The (110) surface of PdZnAl (space group F-43m) (10.4 Å film) was studied in MACE-MPA-0 (machine-learned potential), where its surface energy per unit area equals 0.88 J/m^2.

Within PBEsol, the (010) surface plane of PdPtTe<sub>4</sub> (space group P2<sub>1</sub>/c) (film thickness 6.8 Å) is found to have a surface energy per unit area of 0.33 J/m^2.

The (11-20) surface plane of AlB2-type VB<sub>2</sub> (space group P6/mmm) (film thickness 7.5 Å) was studied in r2SCAN (remark: doubtful: it includes the strain energy of another functional's geometry), where its surface energy per unit area equals 3.20 J/m^2.

The (11-20) surface plane of LaRbO<sub>2</sub> (space group R-3m) (film thickness 5.6 Å) was studied in PET-OMat-S (machine-learned potential), where its surface energy per unit area equals 0.81 J/m^2.